{"formula": "orthorhombic AgBiSBr₂", "sg": "#63", "case": "P_S, 1-in-6 replacement", "xc": "PET-OMAD-S (machine-learned potential)", "remark": "doubtful: it includes the strain energy of another functional's geometry", "substitution energy E_sub [eV]": 1.2}
{"formula": "trigonal BaPtBiO₆", "sg": "#149", "case": "neutral Cuᵢ, 27-site supercell", "xc": "HSE06", "N(E) within ~0.4 eV of EF [states/eV per atom]": 0.007}
{"formula": "monoclinic WCu₄", "sg": "#6", "case": "neutral Va_Cu (next to 8 Cu and 2 W), 30-site supercell", "xc": "PBEsol", "N(E) within ~0.4 eV of EF [states/eV per atom]": 0.572}
{"formula": "Mg2FeRh4Ge", "sg": "P4/mmm", "case": "neutral Fe vacancy, 32-atom cell, from the pure elements", "xc": "PBEsol", "defect formation enthalpy ΔHf [eV]": 2.3}